Task: estimate the r2SCAN result for Cu6LuO22Ta7 (C2).
Answer: net spin moment 0.00 μ_B/atom

Q: What does HSE06 give for AgAs2Ga2InS2 (Pmm2)?
A: The net spin moment is 0.00 μ_B/atom.

Task: estimate the r2SCAN result for N4NbSc3 (Pm-3m).
Answer: net spin moment 0.00 μ_B/atom

Task: estimate the r²SCAN+rVV10 result for BeB2C4N2 (P-3m1).
Answer: net spin moment 0.00 μ_B/atom

Q: What does r²SCAN+rVV10 give for HHgNbSe2 (P-6m2)?
A: The net spin moment is 0.00 μ_B/atom.

Q: What does r2SCAN give for Al8Ca2Ni9 (R-3m)?
A: The net spin moment is 0.00 μ_B/atom.

Task: estimate the r²SCAN+rVV10 result for GeMg2P2Se (I-4m2).
Answer: net spin moment 0.00 μ_B/atom

Q: What does r2SCAN give for Sr2Nb2O7 (Ima2)?
A: The net spin moment is 0.00 μ_B/atom.

Task: estimate the r2SCAN result for Sn2S (Imma).
Answer: net spin moment 0.00 μ_B/atom

Q: What does r2SCAN give for Sn2SbAs (R-3m)?
A: The net spin moment is 0.00 μ_B/atom.

Q: What does r²SCAN+rVV10 give for MoS4Tl2 (Pnma)?
A: The net spin moment is 0.00 μ_B/atom.

Q: What does r2SCAN give for Al2Ta3 (Cmmm)?
A: The net spin moment is 0.00 μ_B/atom.

Task: estimate the r2SCAN result for Hf3Sn (P63/mmc).
Answer: net spin moment 0.00 μ_B/atom

Q: What does r²SCAN+rVV10 give for BaO8PdRb2V2 (P-1)?
A: The net spin moment is 0.00 μ_B/atom.

Q: What does r2SCAN give for Al3O8PbSiTl (Pc)?
A: The net spin moment is 0.00 μ_B/atom.

Q: What does HSE06 give for AsKZn (P63/mmc)?
A: The net spin moment is 0.00 μ_B/atom.